First-principles data

compound & space group & theory & K0 [GPa] \\
\hline
Hf1 Mn4 P2 & P42/mnm, #136 & r2SCAN & 129 \\
spinel cobalt gallate & - & r²SCAN+U+rVV10 & 201 \\